DFT results

HSE06 predicts that an O–O defect pair (O_N–O_N) in aluminum nitride (charge +1, spin 1/2, about Cs symmetry, nucleus: N with 4 Al at 1.88 Å, 3.59 Å from the atom with the most spin) (remark: this charge is never the stable one) has a ¹⁴N isotropic hyperfine coupling constant of 37.4 MHz, a dipolar hyperfine coupling T of ¹⁴N (A∥ = A_iso + 2T) of 3.02 MHz, a C_Q(¹⁴N) of 0.14 MHz, a η_Q of 0.40, a spin-up minus spin-down electron count in the atom's Voronoi cell of 0.075 electrons and a l = 0 projected spin population in the atom's PAW sphere of 0.012 electrons.